GeNb5S6SeW [Pm, No. 6] by r2SCAN meta-GGA => magnetic moment 0.00 μB/atom
iridium(VI) oxide [Im-3, No. 204] by r2SCAN meta-GGA => magnetic moment 0.41 μB/atom
HgIn14Se14 [R3, No. 146] by r²SCAN+rVV10 => magnetic moment 0.00 μB/atom
MgN3Y3 [P4/mmm, No. 123] by r2SCAN meta-GGA => magnetic moment 0.00 μB/atom
O4Pb2V [P42/mbc, No. 135] by r2SCAN meta-GGA => magnetic moment 0.14 μB/atom
CCuKO3 [Ibca, No. 73] by r2SCAN meta-GGA => magnetic moment 0.00 μB/atom
CaS5Si2 [I-42d, No. 122] by r2SCAN meta-GGA => magnetic moment 0.00 μB/atom
Ag12Mg5PdSe24Si6 [C2, No. 5] by HSEsol => magnetic moment 0.00 μB/atom
AlCuNi2Pt9Zn3 [Pmmm, No. 47] by r2SCAN meta-GGA => magnetic moment 0.00 μB/atom
NaO3Re [P21/m, No. 11] by HSE06 hybrid DFT => magnetic moment 0.00 μB/atom
Th3PaC4 [C2/m] by r²SCAN+rVV10 => magnetic moment 0.00 μB/atom
ZnMn3Al8O16 [P-4m2] by r²SCAN+U (remark: the magnetic order is undecided) => magnetic moment 0.18 μB/atom
β-PbO2 [P42/mnm] by r²SCAN+rVV10 => magnetic moment 0.00 μB/atom
Eu2MoO6 [C2/c, No. 15] by r2SCAN meta-GGA => magnetic moment 1.33 μB/atom
GaRu2Zr [P4/mmm, No. 123] by r2SCAN meta-GGA => magnetic moment 0.00 μB/atom
Ag2AsO6Sb [Imma, No. 74] by r2SCAN meta-GGA => magnetic moment 0.00 μB/atom